According to r2SCAN meta-GGA, C diffusion along the coincidence interface of Cu(111) with Si-terminated 3C-SiC(111) (surface cell ratio 13:9, misorientation 13.9°, ε1 = -1.4% and ε2 = -1.4% in SiC) (remark: this method missed its lab check; an idealized interface) has a sum of migration energy along [1̄01] and any defect formation energy of 0.88 eV, a sum of migration energy along [12̄1] and any defect formation energy of 0.88 eV, a change in diffusion activation energy from bulk to boundary (direction of lowest activation energy) of -0.27 eV and an activation energy in the easiest direction minus the bulk value, plus the segregation energy of -0.75 eV. At the r2SCAN+rVV10 level, the band of the bend of OH bonded to Si (mixed with the bend of OH bonded to Hf and Si; one mode per cell) at the reacting site after the step Hf-O-H* + Ti(OMe)4 → Hf-O-Ti(OMe)3* + MeOH (earlier: HfCl4 binds at O-H and loses Cl as HCl, then H2O replaces the grafted group's Cl with OH, releasing HCl (three times)) on α-cristobalite SiO2(101) with 4.9 single silanols per nm² (1.6 nm² cell) (remark: not checked against measurements; the product may have lower forms) shows an IR intensity per cell with the field normal to the surface of 130 km/mol. At the r2SCAN meta-GGA level, iridium monosilicide (IrSi) [Pnma, No. 62] (structure type MnP, b < a < c, shear plane (100), shear direction [010], all other σij = 0) shows a strain along the plane normal under 1.4% shear of 0.0 %, a strain along the plane normal under 3.5% shear of 0.1 %, a strain along the plane normal under 7% shear of 0.3 %, a strain along the plane normal under 10.5% shear of 0.6 %, a strain along the plane normal under 12.2% shear of 0.7 % and a strain along the plane normal under 14% shear of 0.7 %. At the r2SCAN on HSE06 geometries level, the Fe–In complex (Fe_Ga–In_Ga) in monoclinic gallia (charge 0, spin 5/2, on the Ga site with 6 O at a mean 2.00 Å and the Ga site with 6 O at a mean 2.00 Å, about C1 symmetry, nucleus: Fe with 6 O at 1.94 to 2.12 Å, part of the defect and with the most spin) (remark: transition-metal guests' couplings missed their lab check; the orbital term is left out, and may be large) shows an isotropic ⁵⁷Fe hyperfine coupling constant A_iso of -16.8 MHz and an anisotropic ⁵⁷Fe hyperfine coupling constant b (A∥ = a + 2b) of 0.11 MHz. According to LAK on r2SCAN geometries, an O atom (bonded to 1 In, 1 Ga and 2 Zn; 2.93 Å from the defect) at interstitial H (charge +1; as a hydroxyl; nearest metals Zn at 2.4 Å, In at 2.6 Å, In at 2.7 Å, Zn at 2.9 Å and Zn at 3.0 Å) in amorphous In-Ga-Zn oxide (In:Ga:Zn = 1:1:2) (remark: such values missed their lab check; a learned potential made the glass) has an electric quadrupole coupling constant C_Q of the O-17 nucleus of 4.36 MHz. At the PBEsol on r2SCAN geometries level, an extra antimony atom in phosphosilicate glass with a 1:8 P-to-Si ratio (charge state 0, averaged over cells) (remark: not checked against measurements; the glass is a bond-switching model; a lower path may be missing) shows a migration barrier over 10 Å from the lowest-energy site of 1.80 eV. At the r2SCAN+rVV10 level, the ligand transfer O* + NbCl5 → O-NbCl4* + Cl*, which hands Cl to a top Y atom (originally bonded to 5 O) on pristine bixbyite Y₂O₃(111) surface (1.94 nm² slab cell) (remark: not checked against measurements) shows a pre-reaction adsorption energy, negative for a bound state of -4.10 eV. According to HSE06 hybrid DFT, interstitial Pd in MgO [Fm-3m] (in the lowest form on its migration path) (remark: not checked against measurements) has a trace of the relaxation volume tensor for q = +2, EF at the VBM of 31.0 Å^3 and a trace of the relaxation volume tensor for q = +2, EF at the CBM of 51.7 Å^3. At the r2SCAN meta-GGA level, an O atom (of a hydroxyl; neighbours In at 2.17 Å (which has 6 O), In at 2.29 Å (5 O), In at 2.38 Å (6 O); H at 0.985 Å; 0.98 Å from the defect) at interstitial H (charge -1; as a hydroxyl; nearest metals In at 2.4 Å, Ga at 2.4 Å, In at 2.6 Å, In at 2.6 Å and In at 3.1 Å) in amorphous indium-gallium oxide (2:1 In:Ga) (remark: such values missed their lab check; a learned potential made the glass; metals trap two of the electrons, and in HSE06 such forms are almost never as stable as charge +1; includes a lasting rearrangement of the glass) shows an electric quadrupole coupling constant C_Q of the O-17 nucleus of -4.35 MHz and an electric field gradient asymmetry parameter of 0.61. According to ωB97X-D3(BJ), gaseous Pt(C2Me2)(CO)2⁻ (doublet, anion of: (2-butyne)dicarbonylplatinum) (remark: more diffuse functions might bind the anion more; the ion is at best metastable) has a zero-point energy of 2.734 eV. At the rev-vdW-DF2 with HSE06 band edges level, Er on Hf's site in HfSiO4 [I41/amd] (with the pure elements as reservoirs) (remark: the guest's 4f shell is frozen; not checked against measurements) shows a defect formation energy at mid-gap of 0.41 eV and a thermodynamically stable charge state at EF = E_VBM + Eg/2 of -1 e. At the transition-state theory on RPBE//r2SCAN+rVV10 level, the reaction O-AlEt2* + O3 → O-AlEt(CH2CH2-OOOH)* (oxidant's insertion; following O-H* + AlEt3 → O-AlEt2* + C2H6; the grafted Al is bonded to one O and one OH of the surface) on hydroxylated α-Al2O3(0001), with 15.3 bridging OH per nm² (1.37 nm² cell) (remark: not checked against measurements; a barrierless path may exist; a lower path may exist; its electronic state is in doubt; one determinant describes ozone poorly) shows a log10 of the rate constant in s⁻¹ from the adsorbed state at 100 °C of 8.8. At the transition-state theory with Eckart tunneling on ωB97M-V//ωB97X-D3(BJ) level, the gas-phase abstraction Cu(P(CH3)3)(acac) + H → Cu(P(CH2)(CH3)2)(acac) + H2 (acac: acetylacetonate) (remark: not checked against measurements) shows a log₁₀ reaction probability per collision (100 °C, high-pressure limit) of -6.7, a log₁₀ reaction probability per collision (200 °C, high-pressure limit) of -5.8, a log₁₀ reaction probability per collision (300 °C, high-pressure limit) of -5.2 and a log₁₀ reaction probability per collision (400 °C, high-pressure limit) of -4.7. At the rev-vdW-DF2//r2SCAN+rVV10 level, the reaction F(g) → F(surface) on Si(111), with one F on each top Si atom, after adsorbing 5.2 F per nm² (1.15 nm² cell) (remark: r2SCAN+rVV10 missed its lab check on metals; a rebuilt layer, which a real surface needn't reach) shows a ΔEr averaged over coverage from 0 to this value of -4.88 eV. At the r2SCAN+rVV10 + harmonic transition-state theory on rescaled r2SCAN geometries and vibrations level, migration of the O interstitial in dimolybdenum carbide (Mo₂C) [Pbcn, No. 60] (along [001], the fastest diffusion direction, p(H₂O) = p(H₂) = 1 bar, assuming a dilute solution and no compound formation) (remark: not checked against measurements; the lowest interstitial has a host atom off its site, which may take a high barrier to reach; in the undisturbed crystal it would dissolve less, bind to vacancies more strongly and perhaps move faster; reaching this path from the most stable site may cost more) shows a common logarithm of the permeability coefficient in atoms per metre per second at 100 °C of -15.2, a common logarithm of the permeability coefficient in atoms per metre per second at 400 °C of 0.4 and a common logarithm of the permeability coefficient in atoms per metre per second at 800 °C of 7.8. According to r2SCAN meta-GGA, the La–H complex (La_Hf–Hᵢ) in o-hafnium dioxide [Pca2₁, No. 29] (charge-state-specific ground-state geometry) (remark: not checked against measurements) has a relaxation volume in charge state 0 of 15.1 Å^3, a rate of change of formation energy with (001) in-plane biaxial tensile strain at charge 0 of -295 meV/% and a formation energy change per unit tensile strain under [100] uniaxial stress, defect charge 0 of -88 meV/%. According to HISS, nitrogen substituting for oxygen together with added fluorine near the amorphous SiO₂/amorphous InGaZnO₄ interface (3.0 Å from interface 1 on the amorphous InGaZnO₄ side) (remark: one site in one model; one charge is only metastable; the glass itself may hold the carrier; includes a wider rearrangement of the stack; an unsure charge correction; its depth differs with its charge; the same calculation in HSE06 missed its lab check) has a (+5/+4) charge transition level above the VBM of amorphous InGaZnO₄ of -0.71 eV and a (+4/+3) charge transition level above the VBM of amorphous InGaZnO₄ of 3.99 eV. At the PBEsol on rescaled r2SCAN geometries level, a free-standing [100] nanowire (d = 1.01 nm) of titanium aluminide (TiAl) [P4/mmm, No. 123] (4-atom-cell indexing, 20-atom period of composition Al₁₀Ti₁₀, T = 300 K, transport along the wire axis) (remark: not checked against measurements) shows a conductance in the ballistic limit of 3.74 G₀, a Sharvin conductance per unit cross section GSh/A of 0.363 ×10¹⁵ S/m², an area-normalized ballistic conductance relative to bulk of 0.405, a relative conductivity σ/σ_bulk (constant-τ approximation, same τ for both) of 0.148 and a relative contribution of the majority spin channel to the total ballistic conductance of 61 %. At the r2SCAN meta-GGA level, an interstitial Mn atom (Mnᵢ) in InAl₇N₈ [Cm, No. 8] (alloy with an ordered atomic arrangement) shows a Q_Bader(Mn), q = +4 of 1.52 e, a Q_Bader(Mn), q = +2 of 1.13 e and a Q_Bader(Mn), q = 0 of -0.06 e. According to r2SCAN meta-GGA, V_As near the In₀.₅Ga₀.₅As/InP(001) interface, with the In₀.₅Ga₀.₅As pseudomorphic (within In₀.₅Ga₀.₅As, 0.8 Å from interface no. 1) (remark: one site in one model; shallow levels aren't counted) has a sole stable charge state within the In₀.₅Ga₀.₅As band gap of 1 e. According to r2SCAN meta-GGA, an O atom (neighbours Zn at 1.90 Å (which has 4 O), In at 2.05 Å (5 O), In at 2.21 Å (4 O), In at 2.38 Å (6 O); 2.36 Å from the defect) at an O vacancy (charge 0; the missing O was bonded to 3 In; nearest metals In at 1.8 Å, In at 1.9 Å, In at 2.4 Å, Zn at 3.0 Å and In at 3.8 Å) in amorphous In-Zn oxide (In:Zn = 5:1) (remark: such values missed their lab check; a learned potential made the glass) has an electric quadrupole coupling constant C_Q of the O-17 nucleus of 1.40 MHz and an electric field gradient asymmetry parameter of 0.72. At the harmonic transition-state theory on RPBE//rev-vdW-DF2 level, the reaction Al(CH3CH(CH2)CH3)(EtCp)* → Al(CH3CH(CH2)CH3)* + (EtCp)* on Al-terminated Ni2Al3(10-11) (remark: an adsorbate's ring lies on the surface, and has nearly left its metal; no saddle, as the path falls straight to the products) shows a log10 of the forward rate constant in s⁻¹ at 200 °C of 12.3, a log10 of the forward rate constant in s⁻¹ at 300 °C of 12.4 and a log10 of the forward rate constant in s⁻¹ at 400 °C of 12.5. According to r2SCAN molecular dynamics, the recoil ejection of F from the surface of initially bare cubic TaN(100), then modified (added F: 2.6 per nm²) (kick along the outward normal to the F atom, which has 1 F-Ta bond to the surface and is outermost, 0.77 nm² cell at 0 K, one trajectory after a recoil of 6.326 eV) (remark: the fragment may still share charge with the slab where its flight was stopped) has a potential energy change at 6.99 fs of 1.33 eV, a potential energy change at 15.15 fs of 2.80 eV, a potential energy change at 23.18 fs of 3.67 eV, a potential energy change at 34.36 fs of 4.27 eV and a potential energy change at 46.91 fs of 4.59 eV. At the r2SCAN+rVV10//rev-vdW-DF2 level, the reaction HfNCl* → HfCl* + N* on Hf/N-terminated HfN(100) (remark: this method puts whole depositions too far uphill) shows a reaction energy with each species adsorbed separately of 2.80 eV. At the RPBE on r2SCAN geometries level, Zn diffusion by exchange with a vacancy in zirconium monocarbide (ZrC) [Fm3̄m, No. 225] (substitutional on the C site, paired with a C vacancy, chemical potentials limited by the elemental phases or spontaneous vacancy formation, competing compounds neglected) (remark: the same calculation in r2SCAN missed its lab check; diffusion in real samples may be far faster) shows an Ea for diffusion, equilibrium cv, Zr-rich of 2.91 eV and an Ea for diffusion, equilibrium cv, C-rich of 3.78 eV. According to rev-vdW-DF2, an ordered monolayer of the carboxylic acid C7H5F9O2 (R-COOH → RCOO* + ½ H2, R = 1H,1H,2H,2H-perfluorohexyl) on bare Pt(111) (2.5 molecules per nm², 1 per cell) (remark: not checked against measurements) has a monolayer formation energy per molecule from the uncoated substrate and the vapor (negative values favorable) of -0.68 eV, an area-normalized reaction energy with respect to the uncoated substrate and the vapor (negative values favorable) of -1.7 eV/nm² and a substrate work function before coating of 5.97 eV. At the r2SCAN+rVV10 level, a complex of two neighboring N_Se defects, one in each Se plane, in free-standing single-layer 2H-MoSe₂ shows an equilibrium charge state at midgap of 0.00 e. According to r2SCAN+rVV10//rev-vdW-DF2, CH₃CH(CH₃)NCHCH₃ adsorbed on Al/Cu-terminated θ-CuAl₂(101) (remark: the same calculation in rev-vdW-DF2 missed its lab check on binding energies) has an adsorption Gibbs free energy ΔG_ads(T, p) at T = 200 °C and p = 10 Pa, harmonic approximation of 0.01 eV, an adsorption Gibbs free energy ΔG_ads(T, p) at T = 300 °C and p = 10 Pa, harmonic approximation of 0.31 eV and an adsorption Gibbs free energy ΔG_ads(T, p) at T = 400 °C and p = 10 Pa, harmonic approximation of 0.60 eV. At the r2SCAN meta-GGA level, the rearranged configuration of Cl initially on the Al site in lithium aluminide (LiAl) [Fd3̄m, No. 227] (remark: a host atom left its site as it relaxed) shows a point-defect relaxation volume from a 256-site supercell calculation of 20.7 Å^3, a separation between the defect atom and its nearest Li neighbour of 2.29 Å and a displacement of the Cl defect atom from its original site of 1.25 Å. At the LAK on r2SCAN+rVV10 geometries level, 2H-WSe₂ (space group P63/mmc) with Sn replacing 4.17% of the W atoms (6.7×10²⁰ cm⁻³) (layered bulk, ordered neutral dopant array, undoped-host r2SCAN+rVV10 cell, -6m2 site, no SOC) (remark: not checked against measurements; another form is close in energy, and other methods may prefer it) shows a height of the conduction valley at 0.25 of the K-to-H distance above the conduction band minimum in the pristine host of 0.262 eV, a change on doping in the energy of the conduction valley at 0.25 of the way from K to H relative to the band edge of -0.039 eV and an energy of the K valence-band valley below the valence-band maximum in the undoped host of 0.222 eV. At the r2SCAN+rVV10 level, the band of the skeletal bend at N bonded to two C and two W (mixed with the rock of CH3 bonded to N; symmetric W-N stretch of N bonded to two C and two W; the higher in wavenumber of 2 such; one mode per cell) at the reacting site after the step SiMe3(NMe2) → SiMe3* + NMe2* on W(110) bearing 0.5 ML O at threefold hollow sites in a (2×1) arrangement (1.1 nm² per periodic cell) (remark: such values missed their lab check in r2SCAN+rVV10; the product may have lower forms) shows a band position (harmonic approximation) of 540 1/cm and a harmonic wavenumber after deuteration (H → D) of 461 1/cm. At the optB88-vdW//rev-vdW-DF2 level, the elementary step CH₃NHCH₂CH₂N(CH₃)CH₃* + * → CH₃N(CH₃)CH₂CH₂NCH₃* + H* on NiAl(100) with Al termination (remark: not checked against measurements) shows a reaction energy with each species adsorbed separately of -0.81 eV.